DFT results

InAs0.25Sb0.75/In0.625Al0.375Sb on InAs0.25Sb0.75(001)
functional: HSE06 + SOC
remark: a layer has next to no gap
E_c(In0.625Al0.375Sb) - E_c(InAs0.25Sb0.75): 0.712 eV
E_v(InAs0.25Sb0.75) - E_v(In0.625Al0.375Sb): 0.055 eV
calculated band gap E_g of InAs0.25Sb0.75: -0.051 eV
calculated band gap E_g of In0.625Al0.375Sb: 0.715 eV

monolayer ZrS2 on 1T-TaS2
functional: r2SCAN+rVV10
work per unit area to rigidly separate the interface: 0.259 J m⁻²
interlayer distance: 3.233 angstrom
contact work function: 5.191 eV
sheet-induced vacuum level shift: 0.185 eV

Y2C(0001) on CuScS2(11-20)
functional: r2SCAN+rVV10
remark: this method failed a lab check: work of separation
interfacial work of separation: 1.83 J m⁻²

monolayer Sb2Te3 on Au(100)
functional: r2SCAN+rVV10 with HSE06 band edges
remark: this method failed a lab check: a barrier's change between two contacts, against spectra
Schottky barrier Φ_n: -0.092 eV
Schottky barrier Φ_p: 0.826 eV